[Hf(C6H4O2)(OH)(H2O)4]⁺ cation in water, pentagonal bipyramidal, singlet, ligand bound by 2 phenolic O; ligand, in any protonation state: catecholate
functional: B3LYP-D4/C-PCM with no outer waters
bond distance between Hf and the ligand's phenolic O: 2.084 Å
Hf–O(hydroxo) bond length: 1.992 Å
r_min(Hf–O_water): 2.274 Å
Hf–H2O bond length (max): 2.347 Å